Calculated properties

| Compound | Space group | System | Theory | Remark | Result |
|---|---|---|---|---|---|
| Hf2Nb3MoC4 | P3m1 | - | DFT (PBEsol) | doubtful: the average over energy may be far from the value at the Fermi level itself, and can even change the other way | density of states within about 0.2 eV of the Fermi level 0.712 states/eV per atom |
| Ba2SnIn | Cm | -4.5% uniaxial strain along [100], other dimensions held | r2SCAN meta-GGA | - | density of states within about 0.2 eV of the Fermi level 0.673 states/eV per atom; mean Fermi velocity 3.625 10⁵ m/s; energy relative to the unstrained cell 13.65 meV/atom; uniaxial stress, positive in tension -2.002 GPa |
| MnNi5 | P-62m | ε_biax = -0.75% in the (0001) plane | r2SCAN meta-GGA | - | density of states within about 0.2 eV of the Fermi level 0.951 states/eV per atom; spin polarisation near the Fermi level -68.66 %; largest spin moment on one atom 3.571 μB; energy relative to the unstrained cell 1.502 meV/atom; mean in-plane stress, positive in tension -3.044 GPa |
| Ca2CeAgS4 | P2/m | - | r2SCAN meta-GGA | - | density of states within about 0.2 eV of the Fermi level 0.168 states/eV per atom; spin polarisation near the Fermi level 90.30 %; largest spin moment on one atom 0.918 μB |